1. tetragonal Mn3GeTe (P4/nmm, No. 129): r2SCAN+rVV10 elastic shear modulus 23 GPa, Young's modulus (Y) 56 GPa
2. Cs2Pt3Se4 (Fmmm): HSEsol magnetic moment 0.00 μB per atom
3. trigonal In3YN4 (P3m1, No. 156): r²SCAN magnetic moment 0.01 μB per atom
4. rhombohedral SiBCP (R3m, No. 160): r²SCAN mean atomic volume 11.2 Å3/atom
5. orthorhombic In3Pd2Co4Sc2Lu (Immm, No. 71): r²SCAN mean atomic volume 16.5 Å3/atom
6. orthorhombic Pb3Se4 (I2_12_12_1, No. 24): r2SCAN+rVV10 mean atomic volume 28.3 Å3/atom
7. NaCl-type SrSe: HSE calculated energy gap 3.10 eV [expt.: band gap = 3.81 eV (NaCl structure, 2 K, indirect, X-Gamma)]
8. La2SiN2S2 (Pmmn): r2SCAN+rVV10 mean atomic volume 18.5 Å3/atom
9. Ba3Zn2O5 (P21/m): r2SCAN+rVV10 mass per unit volume 6.36 g cm⁻³, ΔE vs. competing phases 19 meV/atom, E_coh per atom 4.85 eV per atom
10. monoclinic Ga2InAuO6 (Cm, No. 8): r²SCAN magnetic moment 0.00 μB per atom
11. tetragonal Pd3IrFeMn3 (P4mm, No. 99): r²SCAN bulk elastic modulus 157 GPa
12. rhombohedral MnTiH (R3, No. 146): r²SCAN magnetic moment 0.65 μB per atom
13. MgBO2F (Cmc21): r²SCAN magnetic moment 0.00 μB per atom
14. Co3MnO8 (Cmmm), (110) surface: r²SCAN surface energy γ 1.42 J m-2
15. Zn3Sc2N4 (P-3m1): r²SCAN mass per unit volume 5.54 g cm⁻³, ΔE vs. competing phases 126 meV/atom, E_coh per atom 4.37 eV per atom
16. AgZn2InSe4 (P-3m1): r2SCAN+rVV10 elastic shear modulus 16 GPa, Young's modulus (Y) 44 GPa